formula, space group, method, result
NaBa2Ag2, P4/mbm, r2SCAN, d_NN(Ag–Ag) 2.91 Å; d_NN(Ba–Ag) 3.48 Å; d_NN(Na–Ag) 3.58 Å
monoclinic CrCl2, "P2_1/c, monoclinic", r2SCAN+U, d_NN(Cr–Cl) 2.39 Å
cubic Am2CrGa6, "Fm-3m, cubic", r2SCAN, d_NN(Cr–Ga) 2.57 Å; d_NN(Am–Ga) 3.17 Å
orthorhombic Ti6InAl5, "Immm, orthorhombic", r2SCAN, d_NN(Al–Al) 2.79 Å; d_NN(Ti–Al) 2.79 Å; d_NN(In–Al) 2.85 Å
rhombohedral CsCeCo2F8, "R-3, rhombohedral", r2SCAN+U, d_NN(Co–F) 1.91 Å; d_NN(Ce–F) 2.40 Å; d_NN(Cs–F) 3.14 Å
cubic TaNiCuAl, "F-43m, cubic", r2SCAN, d_NN(Ni–Al) 2.59 Å; d_NN(Ta–Cu) 2.59 Å
cubic Nb2Ru6B, "Fm-3m, cubic", r2SCAN, d_NN(Ru–B) 2.06 Å; d_NN(Nb–Ru) 2.79 Å
BaCeS3, Pnma, r2SCAN+rVV10, d_NN(Ce–S) 2.69 Å; d_NN(Ba–S) 3.15 Å
orthorhombic ScZr, "Cmcm, orthorhombic", r2SCAN, d_NN(Zr–Zr) 2.82 Å; d_NN(Sc–Zr) 3.17 Å
hexagonal HfZr8, "P6/mmm, hexagonal", r2SCAN, d_NN(Zr–Zr) 2.89 Å; d_NN(Hf–Hf) 3.15 Å
tetragonal Y3Mg2Zn, "P4/mmm, tetragonal", r2SCAN, d_NN(Y–Zn) 3.10 Å; d_NN(Y–Mg) 3.28 Å
tetragonal V6MoRu, "P4/mmm, tetragonal", r2SCAN, d_NN(V–Ru) 2.59 Å; d_NN(V–V) 2.59 Å; d_NN(V–Mo) 2.60 Å
WCo2Rh, Ama2, r2SCAN, d_NN(W–Co) 2.53 Å; d_NN(W–Rh) 2.55 Å; d_NN(Co–Rh) 2.56 Å
tetragonal Rh2MnSi, "P4/mmm, tetragonal", r2SCAN, d_NN(Rh–Si) 2.47 Å; d_NN(Rh–Mn) 2.74 Å
rhombohedral Ca3Pt8Au, "R3m, rhombohedral", r2SCAN, d_NN(Pt–Pt) 2.67 Å; d_NN(Ca–Pt) 3.04 Å; d_NN(Pt–Au) 3.08 Å
cubic LaCu3Ni4O12, "Im-3, cubic", r2SCAN+U, d_NN(Cu–O) 1.86 Å; d_NN(Ni–O) 1.95 Å; d_NN(La–O) 2.59 Å
hexagonal ScZrCS, "P-6m2, hexagonal", r2SCAN, d_NN(Zr–C) 2.31 Å; d_NN(Sc–C) 2.36 Å; d_NN(Sc–S) 2.64 Å; d_NN(Zr–S) 2.70 Å
rhombohedral BaRhF6, "R-3, rhombohedral", r2SCAN, d_NN(Rh–F) 1.91 Å; d_NN(Ba–F) 2.67 Å
cubic HfCoRhGa, "F-43m, cubic", r2SCAN, d_NN(Co–Ga) 2.67 Å; d_NN(Hf–Co) 2.67 Å; d_NN(Rh–Ga) 2.67 Å
hexagonal CaS, "P6_3/mmc, hexagonal", r2SCAN, d_NN(Ca–S) 2.86 Å
monoclinic La8Rh3Pt2, "C2/m, monoclinic", r2SCAN, d_NN(La–Rh) 2.81 Å; d_NN(La–Pt) 2.99 Å
monoclinic ScCoAs, "P2_1/m, monoclinic", r2SCAN, d_NN(Co–As) 2.36 Å; d_NN(Sc–As) 2.68 Å
tetragonal Li5CoN2Br, "P4/mmm, tetragonal", r2SCAN, d_NN(Co–N) 1.77 Å; d_NN(Li–N) 2.04 Å; d_NN(Li–Br) 2.84 Å
monoclinic YAu2(SO4)4, "C2/m, monoclinic", r2SCAN, d_NN(S–O) 1.45 Å; d_NN(Au–O) 2.00 Å; d_NN(Y–O) 2.38 Å
La2CoCu3Ge4, P-4m2, r2SCAN, d_NN(Cu–Ge) 2.46 Å; d_NN(Co–Ge) 2.47 Å; d_NN(La–Ge) 3.23 Å
tetragonal BaCa2LaRh, "P4/mmm, tetragonal", r2SCAN, d_NN(La–Rh) 2.72 Å; d_NN(Ca–Rh) 2.95 Å; d_NN(Ba–Ca) 4.02 Å
orthorhombic La2MnGe3, "Fmmm, orthorhombic", r2SCAN, d_NN(Mn–Ge) 2.42 Å; d_NN(La–Ge) 3.30 Å
orthorhombic V5Mo6Al, "Cmmm, orthorhombic", r2SCAN, d_NN(V–V) 2.60 Å; d_NN(V–Mo) 2.61 Å; d_NN(Mo–Al) 2.68 Å
orthorhombic Ba2SnSbS5, "Cmc2_1, orthorhombic", r2SCAN+rVV10, d_NN(Sb–S) 2.44 Å; d_NN(Sn–S) 2.45 Å; d_NN(Ba–S) 3.12 Å
monoclinic C10H18N2O3, "P2_1, monoclinic", r2SCAN+rVV10, d_NN(H–N) 1.03 Å; d_NN(C–H) 1.08 Å; d_NN(C–O) 1.24 Å; d_NN(C–N) 1.36 Å
triclinic C18H14AuCl2PSe, "P-1, triclinic", r2SCAN+rVV10, d_NN(C–H) 1.08 Å; d_NN(C–C) 1.39 Å; d_NN(C–P) 1.78 Å; d_NN(Au–C) 2.04 Å; d_NN(P–Se) 2.19 Å; d_NN(Au–Cl) 2.35 Å
tetragonal Ni14GaSn, "P4/mmm, tetragonal", r2SCAN, d_NN(Ni–Ni) 2.43 Å; d_NN(Ni–Ga) 2.52 Å; d_NN(Ni–Sn) 2.52 Å